Simulation summary

Compound, Case, Theory, Remark, Exit energy of the reflected Ar [eV], Fraction of incident energy retained by the reflected Ar [%], Final polar angle of the scattered Ar atom relative to the surface normal [deg], Total scattering angle of reflected Ar with respect to the incident beam direction [deg]
"molybdenum (110) with 0.5 monolayer of adsorbed oxygen in threefold hollow sites, forming a (2×1) superstructure", "one impact of a neutral 35 eV Ar atom, 0° incidence, targeted 0.1 Å from the highest atom, which is O, passing 0.10 Å from O 1.1 Å over the top and 1.65 Å from Mo level with the top, 0 K slab", r2SCAN molecular dynamics, "not checked against measurements; one trajectory, not a mean", 2.53, 7.2, 4, 176
rearranged form of amorphous Al2O3 with F, "one impact of a neutral 25 eV Ar atom, incident along the normal, aimed at a point 0.1 Å from the highest atom, which is F, on a line that passes 0.07 Å from F 1.3 Å above the top and 0.98 Å from Al at the top, slab at 0 K", r2SCAN molecular dynamics, "not checked against measurements; one trajectory, not a mean; a learned potential made the glass", 1.26, 5.0, 20, 160